InAlP2 in the P-4m2 structure with 12.5% Zn occupancy of the In sublattice (1.4×10²¹ cm⁻³), long-range-ordered alloy, regularly spaced neutral dopants, constrained to the pristine r2SCAN cell, no SO coupling by HSE06 on r2SCAN geometries (remark: not checked against measurements) => shift of the valence band edge on doping (aligned at the host's cores) 0.138 eV, spectral weight kept by the valence band edge 98 %, share of the valence band edge on Zn 3.1 %, shift of the conduction band edge on doping (aligned at the host's cores) 0.105 eV, spectral weight kept by the conduction band edge 100 %, share of the conduction band edge on Zn 2.7 %
4H-SiC, (O_i–S_C) defect complex, 4H polytype, charge +1, spin 1/2, on the quasi-cubic site of C, about C1 symmetry, nucleus: Si with 4 C at 1.80 to 1.89 Å, 1.8 Å from the atom with the most spin by PBEsol on HSE06 geometries (remark: this charge is never the stable one; the isotropic part lacks core polarization) => isotropic ²⁹Si hyperfine coupling a 20.1 MHz, axial ²⁹Si hyperfine coupling b (A∥ = a + 2b) -1.69 MHz
monoclinic ZrO2 [P2_1/c], W_Zr by HSE06 hybrid DFT (remark: this charge state isn't settled) => distance from the W atom to its nearest neighbour, O (charge -3) 2.04 Å, displacement of the W atom from the lattice site (charge -3) 0.65 Å, distance from the W atom to its nearest neighbour, O (charge -4) 2.07 Å, displacement of the W atom from the lattice site (charge -4) 0.67 Å
amorphous-phase Hf2Si2O5N2, reaction Hf-N + HCl → Hf-Cl + H-N of one molecule with one Hf-N bond, single site selected for low E_TS, d(Hf–N) = 2.12 Å, attacked Hf bonded to 3 O + 2 N, leaving N to 1 Si + 2 Hf at θ = 99°, 135° from this bond by r2SCAN+rVV10 (remark: not checked against measurements; a learned potential made the glass; the search is unsure in glasses with a metal) => energy of the molecule beside the bond before it reacts (relative to the free gas and the empty glass) 0.25 eV
aminated monoclinic HfO2(001), with 3.8 bridging NH2 and 3.8 bridging OH per nm², reaction N-H* + ZnEt2 → N-ZnEt* + C2H6 (first ligand exchange), 1.06 nm² supercell by r2SCAN+rVV10 => zero-point correction to the activation barrier (from the adsorbed state) -0.14 eV, zero-point correction to the transition-state energy (relative to the separated reactants) -0.11 eV, zero-point correction to the adsorption energy before reaction 0.03 eV, zero-point correction to the reaction energy (from the separated reactants to the separated products) -0.01 eV
regular Al-O bond near the interface of Al2O3-covered In0.5Ga0.5As(001) (As-terminated), 1.0 Å into the amorphous Al2O3 from interface 1, the upper As-terminated (001) face of In0.5Ga0.5As against Al2O3, total charge 0, reaction: Al-O + NH3 → Al-NH2 + H-O by r2SCAN+rVV10 (remark: one path at one site in one model; the bonds that change differ from those named; an end point may not be fully relaxed; not checked against measurements) => forward barrier 2.82 eV
Si2CN4 [Aea2], W on C's site by DD-RSH-CAM => distance from the W atom to its nearest neighbour, N (charge -2) 1.76 Å, displacement of the W atom from the lattice site (charge -2) 1.27 Å, distance from the W atom to its nearest neighbour, N (charge -3) 1.77 Å, displacement of the W atom from the lattice site (charge -3) 1.22 Å, distance from the W atom to its nearest neighbour, N (charge -4) 1.78 Å, displacement of the W atom from the lattice site (charge -4) 1.54 Å
α-In2Se3-structured bilayer In2S3 with cation coordination 6-4-4-6 and site sequence AcBbA BcCaB from bottom to top, compressive normal stress of 8 GPa across the layers, letters run bottom to top, capital letters denote anions by rev-vdW-DF2 with spin-orbit coupling (remark: not checked against measurements; a layer's own planes slip at some shifts, so it may keep its form only by symmetry) => valence band maximum relative to the vacuum above (at 0.38 of the way from Γ to M) -7.243 eV, share of the valence band maximum on layer 1 from the bottom 98 %, share of the valence band maximum on layer 2 from the bottom 2 %, conduction band minimum relative to the vacuum above (at Γ) -6.290 eV, share of the conduction band minimum on layer 1 from the bottom 41 %, share of the conduction band minimum on layer 2 from the bottom 59 %
gaseous EtCp, name: ethylcyclopentadienyl radical by binary-encounter-Bethe (BEB) theory on G0W0 levels//ωB97X-D3(BJ) (remark: not checked against measurements) => electron energy at the peak of the ionization cross section 71 eV
ZrHfO4 [Pc], (V_O–Sc_Hf) defect complex, 2Hf+2Zr-coordinated O site (mean 2.19 Å), net spin polarization 0 μB in the -1 charge state and 1 μB in the -2 charge state by DD-r2SCAN (remark: the pair isn't bound at some charges; such values missed their lab check) => vertical photoionization energy (electron release from charge -2) 1.47 eV
reaction Ru(chd)(CO)3* + O* → Ru(chd)(CO)2* + CO2* on Ru(10-15) precovered with 5.9 O per nm², 1.69 nm² cell, chd: 1,3-cyclohexadiene by r2SCAN+rVV10//rev-vdW-DF2 (remark: the same calculation in rev-vdW-DF2 missed its lab check on clean surfaces' barriers; a ligand is bound by another atom than usual; the layer rearranges into a higher form than its reference, and a lower one may exist; an adsorbed state may be short-lived; the barrier may be far too high, as the path may not begin at the reactant's lowest pose; the search may have missed a lower arrangement of the layer) => activation barrier from the separately adsorbed reactants 1.61 eV
β-Si3N4(0001) surface terminated with 6.0 NH2 and 6.0 NH per nm², band of the Si-N stretch of NH2 bonded to Hf and Si (the lower in wavenumber of 2 such; one mode per cell) at the reacting site after the step N-H* + HfBr4 → N-HfBr3* + HBr, cell area 1.5 nm² by r2SCAN+rVV10 (remark: the product may have lower forms; less sure, as it couples to atoms that were held) => share of the named motion in the band 77 %
bixbyite In2O3 [Ia-3], (H_i–C_O) defect complex, net magnetization 0 μB (q = +3), 1 μB (q = +2), metastable geometry for q = +3 by DD-r2SCAN + one-dimensional multiphonon theory with HSE06 coupling (remark: it has rearranged away from the named sites; one charge is never the lowest (negative U); from an extrapolated curve; other routes probably dominate; such values missed their lab check badly, and real capture can be far faster) => direct multiphonon capture cross-section at 300 K (electron capture at charge +3) 8.6e-16 cm²
Li-doped CdTe (F-43m, 2.3×10²⁰ cm⁻³, 1.56% of Cd sites substituted), neutral dopant repeated periodically, cell clamped at the dopant-free r2SCAN+rVV10 lattice, SO coupling ignored by LAK on r2SCAN geometries (remark: not checked against measurements) => Fermi level below the valence band edge (undoped host with as many holes in jellium) 0.080 eV
Zn-doped AlP (F-43m, 3.8×10²⁰ cm⁻³, 1.56% of Al sites substituted), without spin-orbit coupling, periodic arrangement of neutral dopant atoms, undoped bulk r2SCAN cell dimensions by r2SCAN meta-GGA (remark: the same calculation in HSE06 missed its lab check) => computed change in the band gap on doping (between the host-like band edges) -0.060 eV
wurtzite-structure AlN containing 8.33 at.% magnesium and 8.33 at.% hafnium relative to total cations, Al40Mg4Hf4N48 SQS (one configuration), (0001) film strained biaxially by +3%, homogeneous +P to -P or reverse switching through the layered hexagonal structure by DFT (PBEsol) (remark: not checked against measurements) => switching barrier 106.3 meV per formula unit, energy of the reversed state relative to the start, with the dopants left in place 0.4 meV per formula unit, spontaneous polarization (half the charge switched along c) 104.8 μC/cm²